DFT results

DFT (PBEsol) gives In3Al3As2PBi3 (Cm) (remark: doubtful: it includes the strain energy of another functional's geometry) a mixing energy relative to InAlAsBi and InAlPBi in the R3m structure of -0.396 meV atom⁻¹.